DFT results

## Ru in place of one Si atom 0.6 Å below the Ni-terminated δ-Ni2Si(100) surface, axes b < a < c
BEEF-vdW on rescaled rev-vdW-DF2 geometries results
remark: the same calculation in rev-vdW-DF2 missed its lab check on pure metals; the clean slab may be magnetic
substitution energy (Ru taken from solid Ru, Si returned to solid Si): 2.73 eV

## pair of bare Ru(0001) and, as its reference, amorphous SiO2 with 4.1 OH/nm², initial uptake of tricarbonyl(trimethylenemethane)ruthenium after the inhibitor (dimethylamino)trimethylsilane (100 Pa; a layer with a one-molecule gap in each cell wherever it stays), partial pressure of the precursor: 10 Pa
transition-state theory on optB88-vdW//r2SCAN+rVV10 (no better than guessing on published processes) results
remark: r2SCAN+rVV10 missed its lab check on sticking probabilities; first steps on ideal surfaces, not a film's selectivity; one patch of a glass that a learned potential made; the limits are for a further step that takes 1 s or no time; the reference surface relaxed to a lower form; the slab has a lower form; this approach missed its lab check on selectivity; uptake on Ru(0001) may be too high; uptake on SiO2 is rough
lower limit of log10 of the uptake rate on Ru(0001) over that on SiO2 (250 °C): 13.7
upper limit of log10 of the uptake rate on Ru(0001) over that on SiO2 (250 °C): 15.8

## Sc (single atom) / free-standing pristine 1L 1H-WSe2
RPBE on r2SCAN+rVV10 geometries results
remark: the same calculation in r2SCAN+rVV10 missed its lab check
binding energy (at its deepest site, against the free atom, positive if bound): 0.91 eV
energy relative to the free atom (at the transition state for passing through): 0.86 eV

## gas-phase dissociation TaCl4(NHMe)⁻ → TaCl4 + NHMe⁻
ωB97M-V//ωB97X-D3(BJ) results
remark: not checked against measurements
dissociation energy at 0 K: 5.25 eV

## zinc blende GaN with Mg on 4.17% of the cation sites and Si on 4.17% of the cation sites, stress-free, one quasi-random Ga44Mg2Si2N48 cell
PBEsol results
remark: not checked against measurements
energy relative to the wurtzite phase: 18.9 meV per formula unit

## titanium nitride TiN [Fm-3m, cubic], dissolved Al, element-rich limits at μ_i = μ_i(pure element) or where a vacancy formation energy reaches zero, other compounds neglected
r2SCAN results
remark: not checked against measurements
equilibrium activation energy of diffusion as an interstitial, from its most stable site (Ti-rich): 9.32 eV
equilibrium activation energy of diffusion as an interstitial, from its most stable site (N-rich): 11.54 eV

## SiO2 (amorphous, ordinary density, from bond switching), one triplet O2 molecule, permeation bottleneck of one glass cell, within a ring comprising 9 silicon and 9 oxygen atoms, nearest atom of the undisturbed matrix 1.98 Å from the centre, shortest contact 2.49 Å, O to O
PBE0-D3(BJ) on r2SCAN+rVV10 geometries results
remark: the same calculation in r2SCAN+rVV10 missed its lab check on average over such films; the glass is a bond-switching model; the search can miss sites where the gas takes an electron or reacts
barrier to permeation (highest point of the easiest path through the glass, relative to the free gas): 0.88 eV
barrier to diffusion (highest point of the easiest path through the glass, relative to the lowest site): 1.09 eV

## In2O3 with an amorphous structure, reaction In-O + HF → In-F + H-O of one molecule with one In-O bond, single representative site, r(In–O) = 2.3 Å, 7 O on the attacked In, 4 In on the leaving O, angles to the bond 99°/107°/121°
r2SCAN on r2SCAN+rVV10 geometries results
remark: the same calculation in r2SCAN+rVV10 missed its lab check on reaction energies; a learned potential made the glass; other bonds change too; the search is unsure in glasses with a metal; the molecule falls apart with no barrier
reaction energy (from the free gas and the empty glass, negative if favourable): -0.11 eV

## a stack of MoSe2, MoSe2 and WSe2 (bottom to top) in AbA BaB AcA stacking, sites lettered from the bottom, anions in capitals, strained to a common lattice
LDA results
remark: not checked against measurements; the LDA lacks long-range dispersion
interlayer binding energy (per interface): 13.16 meV/Å²

## C [Fd-3m], N on C's site next to Si on C's site, in its lowest form at each charge
DD-r2SCAN results
relaxation volume (charge 0): 10.2 Å³
slope of the formation energy with tensile biaxial strain in the (001) plane (charge 0, minimum over orientations): -575 meV/%
slope of the formation energy with tensile biaxial strain in the (001) plane (charge 0, maximum over orientations): -448 meV/%
slope of the formation energy with tensile strain under uniaxial stress along [110] (charge 0, minimum over orientations): -375 meV/%
slope of the formation energy with tensile strain under uniaxial stress along [110] (charge 0, maximum over orientations): -191 meV/%

## low-density a-InGaZnO4 (ρ = 5.24 g/cm³), O atom (bonded to 1 In, 1 Ga and 1 Zn; 2.77 Å from the defect) at interstitial H (charge -1; as a hydroxyl; nearest metals Zn at 2.4 Å, In at 2.6 Å, In at 3.0 Å, Ga at 3.2 Å and Ga at 3.2 Å)
HSE06 on r2SCAN geometries results
remark: such values missed their lab check; a learned potential made the glass; metals trap two of the electrons, and in HSE06 such forms are almost never as stable as charge +1; includes a lasting rearrangement of the glass
quadrupole coupling C_Q of ¹⁷O: 5.34 MHz

## (Al, Ta) co-doped monoclinic ZrO2 (P21/c) with 6.25% Al and 6.25% Ta on the cation sites, on a (001) polar-phase template at -2% epitaxial strain, in its own energetically favored orientation, one Zr28Al2Ta2O64 quasirandom configuration
r2SCAN+rVV10 results
volume per cation site: 33.64 Å³
mean in-plane stress (positive if tensile): -7.2 GPa